DFT results

compound, system, functional, remark, result
Mg substituting for one Rh atom at a depth of 4.3 Å in Rh(111), -, rev-vdW-DF2, this method missed its lab check on pure metals, "substitution energy (Mg taken from solid Mg, Rh returned to solid Rh) -0.56 eV"
(112) slab of tetragonal MoSi₂ with one Ir atom substituted at the Mo site 1.1 Å below its Si-terminated surface, -, RPBE on rescaled rev-vdW-DF2 geometries, the same calculation in rev-vdW-DF2 missed its lab check on pure metals, "substitution energy (Ir taken from solid Ir, Mo returned to solid Mo) -0.20 eV; segregation energy (from the like site 5.0 Å deep, negative if this site is favored) -0.63 eV"
As substituting for one Mo atom in the outermost plane of stepped Mo(321), -, rev-vdW-DF2, this method missed its lab check on pure metals, "substitution energy (As taken from gaseous AsH3 minus 3/2 H2, Mo returned to solid Mo) -3.28 eV; segregation energy (from the like site 4.0 Å deep, negative if this site is favored) -2.92 eV"
Sb substituting for one Cu atom at a depth of 5.4 Å in Cu(100), -, RPBE on rescaled rev-vdW-DF2 geometries, the same calculation in rev-vdW-DF2 missed its lab check on pure metals, "substitution energy (Sb taken from gaseous SbH3 minus 3/2 H2, Cu returned to solid Cu) -0.51 eV"
substitutional Ta on one Si site 2.5 Å below the Si-terminated (112) surface of tetragonal WSi₂, -, rev-vdW-DF2, this method missed its lab check on pure metals, "substitution energy (Ta taken from solid Ta, Si returned to solid Si) 1.23 eV; segregation energy (from the like site 4.4 Å deep, negative if this site is favored) -0.29 eV"
P in place of one Si atom 2.8 Å below the Si/Ti-terminated C54-TiSi2(131) surface, axes a < b < c, BEEF-vdW on rescaled rev-vdW-DF2 geometries, the same calculation in rev-vdW-DF2 missed its lab check on pure metals, "substitution energy (P taken from gaseous PH3 minus 3/2 H2, Si returned to solid Si) -0.55 eV; segregation energy (from the like site 4.6 Å deep, negative if this site is favored) 0.01 eV"
C substituting for one Ir atom at a depth of 1.8 Å in Ir(100), C displaced from the lattice site after relaxation, RPBE on rescaled rev-vdW-DF2 geometries, "the same calculation in rev-vdW-DF2 missed its lab check on pure metals; the real surface reconstructs, unlike this one", "substitution energy (C taken from gaseous CH4 minus 2 H2, Ir returned to solid Ir) 2.03 eV; segregation energy (from the like site 3.8 Å deep, negative if this site is favored) -2.40 eV"
C substituting for one Ru atom 3.9 Å beneath the stepped Ru(101̄5) surface, C displaced from the lattice site after relaxation, r2SCAN+rVV10 on rescaled rev-vdW-DF2 geometries, the same calculation in rev-vdW-DF2 missed its lab check on pure metals, "substitution energy (C taken from gaseous CH4 minus 2 H2, Ru returned to solid Ru) 4.50 eV"
Ir in place of one W atom 4.4 Å below the W(110) surface, -, BEEF-vdW on rescaled rev-vdW-DF2 geometries, the same calculation in rev-vdW-DF2 missed its lab check on pure metals, "substitution energy (Ir taken from solid Ir, W returned to solid W) 0.72 eV"
Mg-substituted NiAl(110) (one Al replaced in the terminating Al/Ni plane), -, BEEF-vdW on rescaled rev-vdW-DF2 geometries, the same calculation in rev-vdW-DF2 missed its lab check on pure metals, "substitution energy (Mg taken from solid Mg, Al returned to solid Al) 0.34 eV; segregation energy (from the like site 4.2 Å deep, negative if this site is favored) -0.53 eV"
"As_Ni in NiSi(010) (Ni/Si-terminated, site depth 0.1 Å)", "axis convention b < a < c, As relaxes away from the substitutional site", rev-vdW-DF2, this method missed its lab check on pure metals, "substitution energy (As taken from gaseous AsH3 minus 3/2 H2, Ni returned to ferromagnetic solid Ni) -0.58 eV; segregation energy (from the like site 5.0 Å deep, negative if this site is favored) -3.26 eV"
I substituting for one Pd atom in the first layer of the Pd(100) surface, I displaced from the lattice site after relaxation, r2SCAN+rVV10 on rescaled rev-vdW-DF2 geometries, the same calculation in rev-vdW-DF2 missed its lab check on pure metals, "substitution energy (I taken from gaseous HI minus ½ H2, Pd returned to solid Pd) -1.97 eV; segregation energy (from the like site 3.9 Å deep, negative if this site is favored) -2.26 eV"